Calculations on neutral antisite Ni on the Mo sublattice in MoNi7 (Fm-3m) (32-atom cell) with DFT-r2SCAN yield a DOS within ~0.4 eV of E_F of 1.161 states/eV per atom, a DOS spin polarization near E_F of -52.24 %, a net μ_spin per cell of 12.62 Bohr magnetons and a max. atomic spin moment m_s of 0.949 Bohr magnetons.
Calculations on NiPtBi2O8 (P2/m) with PBEsol+SOC yield a DOS within ~0.4 eV of E_F of 0.317 states/eV per atom, a max. atomic spin moment m_s of 1.166 Bohr magnetons and a largest absolute orbital contribution to an atom's magnetic moment of 0.179 Bohr magnetons.
Calculations on a neutral Kr interstitial defect in Ba2Ag4BiAs3 (P-4m2) (30-atom cell) with DFT-r2SCAN yield a DOS within ~0.4 eV of E_F of 0.245 states/eV per atom.
Calculations on Zr replacing Ti in TiMoCu (P4/nmm) (1 in 8) with DFT-PBEsol yield a DOS within ~0.4 eV of E_F of 0.576 states/eV per atom.
Calculations on Sc2FeC2 (C2/m) with DFT-HSE06 yield a DOS within ~0.4 eV of E_F of 0.281 states/eV per atom, a DOS spin polarization near E_F of -16.26 % and a max. atomic spin moment m_s of 2.126 Bohr magnetons.
With DFT-r2SCAN, we obtain for Pb replacing Al in Ga4AlAsSb4 (R3m) (1 in 4) a DOS within ~0.4 eV of E_F of 0.097 states/eV per atom.
Calculations on a neutral Hf vacancy defect (site 2 of 2) in Hf4Nb2C3N3 (P2/m) (24-atom cell) with r2SCAN+D3(BJ) yield a DOS within ~0.4 eV of E_F of 0.220 states/eV per atom.
With DFT-r2SCAN, we obtain for Ta6CrRu (I4/mmm) a DOS within ~0.4 eV of E_F of 0.701 states/eV per atom.
With r2SCAN+D3(BJ)-ATM, we obtain for HfTa4VC4 (P2/m) a DOS within ~0.4 eV of E_F of 0.317 states/eV per atom.
With DFT-PBEsol, we obtain for 2H-NbS2 (P63/mmc) a DOS within ~0.4 eV of E_F of 0.715 states/eV per atom.
With DFT-r2SCAN, we obtain for S replacing O in Ca6In2O (Fm-3m) (1 in 4) (remark: doubtful) a DOS within ~0.4 eV of E_F of 0.665 states/eV per atom.
With r2SCAN+rVV10, we obtain for Au substituting for Pd in CaPdPtGe2 (I-4m2) (1 in 5) a DOS within ~0.4 eV of E_F of 0.450 states/eV per atom.
Calculations on Cl substituting for O in Ba2YbReO6 (Fm-3m) (1 in 24) with DFT-r2SCAN (remark: doubtful: the run may have ended in a false, metastable or unconverged electronic or spin state) yield a DOS within ~0.4 eV of E_F of 0.891 states/eV per atom.
With DFT-HSE06, we obtain for Ta replacing Nb (site 2 of 2) in Ca2Nb3O8 (C2/m) (1 in 6) (remark: doubtful: the average over energy may be far from the value at the Fermi level itself, and can even change the other way) a DOS within ~0.4 eV of E_F of 0.014 states/eV per atom.
Calculations on Zn replacing Ga in Ti2MoGa2 (P4/mbm) (1 in 12) with DFT-r2SCAN yield a DOS within ~0.4 eV of E_F of 0.710 states/eV per atom.
With vdW-DF-cx, we obtain for Pd2MnTe4 (I41/amd) a DOS within ~0.4 eV of E_F of 0.661 states/eV per atom, a DOS spin polarization near E_F of -12.07 % and a max. atomic spin moment m_s of 3.180 Bohr magnetons.